First-principles data

the Ru(C₆H₆)(TMM)/CH₃CH(CH₃)OH process for thermal ALD of Ru on Ru(0001) (doses: 10 Pa for 2 s then 100 Pa for 10 s, with 5 s purges, tmm: trimethylenemethane) was studied in a mean-field microkinetic model on optB88-vdW//rev-vdW-DF2 (worse than guessing on published processes) (remark: this model missed its lab check; the model has no sink for the precursor's carbon, so any that stays limits growth; no growth of Ru, with solid C favoured; that may be false, as this functional puts deposition too far uphill), where its net Ru GPC at 100 °C equals 0.00 atoms/nm², its net Ru GPC at 200 °C equals 0.00 atoms/nm², its net Ru GPC at 300 °C equals 0.00 atoms/nm² and its net Ru GPC at 400 °C equals 0.00 atoms/nm².